## polar o-Hf0.5Zr0.5O2 with 6.25% of the cations replaced by Sr and 3.12% of the O sites left vacant as compensation, Hf15Zr15Sr2O62 SQS supercell, one configuration, matched to the polar phase's (001) plane at 0% biaxial strain, own lowest-energy orientation
HSE06 on r2SCAN+rVV10 geometries results
remark: not checked against measurements
calculated electronic band gap (counting any defect levels): 5.1 eV

## Mg/Sb co-substituted anatase TiO2 with 2 Mg and 4 Sb on the Ti sublattice per 12 f.u., lowest-energy configuration in the search, zero-stress geometry, symmetry P-1
DFT-LDA results
remark: not checked against measurements
calculated electronic band gap: 3.0 eV

## wz-ZnO:Na,Sc with 8.33% Na and 8.33% Sc as percentages of all cation sites, stress-free, single Zn40Na4Sc4O48 special quasirandom structure, lowest-barrier path found without constraints for polarization reversal in 48 formula units
HSE06 on r2SCAN+rVV10 geometries results
calculated electronic band gap (at the transition state): 2.7 eV

## Gd-substituted Pbca HfO2 (antipolar orthorhombic), Gd/(all cations) = 6.25%, compensating O vacancy site fraction = 1.56%, Hf30Gd2O63 SQS supercell, one configuration, matched to the polar phase's (001) plane at 0% biaxial strain, own lowest-energy orientation
r2SCAN meta-GGA results
remark: not checked against measurements; 4f levels left out
calculated electronic band gap (counting any defect levels): 4.6 eV

## polar orthorhombic ZrO2 (No. 29) with 3.12% of the anions replaced by N and 1.56% of the O sites vacant to balance charge, in-plane lattice fixed to that of the (111)-oriented polar phase under -2% biaxial strain, own lowest-energy orientation, Zr32O61N2 supercell
DFT-LDA results
remark: not checked against measurements
calculated electronic band gap (counting any defect levels): 3.3 eV

## bilayer of GaSe-type Ga2SSe (S-Ga-Ga-Se from the bottom) in AbbA CaaC stacking, stacking sequence read from the bottom up, capital letters denote anions
rev-vdW-DF2 with spin-orbit coupling results
remark: not checked against measurements
calculated electronic band gap: 1.6 eV

## polar o-HfO2 with 6.25% of the cations replaced by Eu and 1.56% of the O sites left vacant as compensation, zero stress, single Hf30Eu2O63 SQS cell, homogeneous polarization switching with polar and spacer layers interchanged
HSE06 on r2SCAN+rVV10 geometries results
remark: another path to the same state is lower; 4f levels left out
calculated electronic band gap (at the transition state): 5.1 eV

## tetragonal (P42/nmc) HfO2 with Y on 3.12% of the cation sites and V on 3.12% of the cation sites, stress-free, one quasi-random Hf30YVO64 cell
HSE06 hybrid DFT results
remark: not checked against measurements; the tetragonal cell is distorted, and is tetragonal only on average
calculated electronic band gap (counting any defect levels): 4.0 eV

## layered hexagonal ZnS doped with 41.7 cat% Mg, held flat, unstressed, disorder represented by a single Zn28Mg20S48 quasirandom cell
HSE06 on r2SCAN+rVV10 geometries results
remark: this method missed its lab check
calculated electronic band gap (counting any defect levels): 2.8 eV